First-principles data

Within ωB97M-V/SMD//B3LYP-D4 with no outer waters, [Ni(C₄H₄NO₂)(H₂O)₅]+ in water (octahedral, triplet, ligand bound by 1 amide N; ligand, in any protonation state: succinimidate) is found to have a Wiberg bond order from Ni to the ligand's amide N of 0.24, a lowest Wiberg bond order from Ni to water of 0.14 and a highest Wiberg bond order from Ni to water of 0.17.